Within HSE06 on r²SCAN geometries, the intrinsic-type stacking fault on the (111) plane of cubic gallium monophosphide (GaP) in F4̄3m, cubic (n-type, carrier concentration 2×10²⁰ cm⁻³) (remark: not checked against measurements) is found to have a fault energy per unit area of 38.5 mJ/m².
The coherent twin boundary on (111) in ZnSe in F-43m (a rotation twin, with 2×10²⁰ free electrons per cm³) was studied in LDA on r²SCAN geometries (remark: not checked against measurements), where its fault energy per unit area equals 11.8 mJ/m².